{"formula": "Li-Cd-In compound LiCdIn", "sg": "Pmma, orthorhombic", "xc": "DFT-r2SCAN", "ΔEf [eV/atom]": -0.2}
{"formula": "Cs2Rb2MoO5 (cesium rubidium molybdenum oxide)", "sg": "C2, monoclinic", "xc": "DFT-HSE06", "calculated direct band gap [eV]": 4.23}
{"formula": "LaZnAsO", "sg": "R-3m", "xc": "DFT-r2SCAN", "magnetic moment per atom [μB/atom]": 0.0}
{"formula": "Ni3GaC (nickel gallium carbide)", "sg": "Pm-3m, cubic", "xc": "DFT-r2SCAN", "mass density [g/cm³]": 8.15, "E_hull (compound itself excluded from the hull) [meV/atom]": 158, "cohesive energy (E_coh) [eV/atom]": 4.95, "electronic density of states at the Fermi level N(EF) [per eV per atom]": 0.42}
{"formula": "Na-Mg-Au compound NaMg2Au4", "sg": "I4/mmm, tetragonal", "xc": "DFT-r2SCAN", "mass density [g/cm³]": 10.62, "E_hull (compound itself excluded from the hull) [meV/atom]": 69, "cohesive energy (E_coh) [eV/atom]": 3.04, "electronic density of states at the Fermi level N(EF) [per eV per atom]": 0.21}
{"formula": "Hg2InSe3I", "sg": "P21, monoclinic", "xc": "DFT-r2SCAN", "calculated band gap [eV]": 0.9}
{"formula": "Li3HS", "sg": "P4/mbm, tetragonal", "xc": "r2SCAN+rVV10", "volume [Å³/atom]": 11}
{"formula": "LiCdBSe3", "sg": "P21, monoclinic", "xc": "r2SCAN+rVV10", "volume [Å³/atom]": 23}
{"formula": "Na3WO3N", "sg": "Pmn21", "xc": "DFT-HSE06", "calculated direct band gap [eV]": 4.89}
{"formula": "scheelite-type SrZnF4", "xc": "DFT-r2SCAN", "ΔEf [eV/atom]": -3.4}
{"formula": "CaPo6Te2", "sg": "P4/nmm, tetragonal", "xc": "r2SCAN, from the optical spectrum", "plasma frequency of the Drude term [eV]": 7.47}
{"formula": "Ba2Pd2Tl", "sg": "Immm", "xc": "r2SCAN+rVV10", "largest atomic magnetic moment [Bohr magnetons]": 0.05, "magnetization [T]": 0.04, "magnitude of the spin polarisation of the Fermi-level density of states [%]": 21, "energy change from FM to the most stable non-FM ordering [meV per magnetic atom]": 4.4}